Computed values

| crystal | symmetry | functional | E_surf [J/m^2] |
|---|---|---|---|
| Be₆Cd₂₇Ga₂S₃₅(001) surface | P1, No. 1 | r²SCAN | 0.55 |